DFT results

r2SCAN gives Sc3ZrN4 [Pm-3m, No. 221] an energy of formation of -2.17 eV per atom.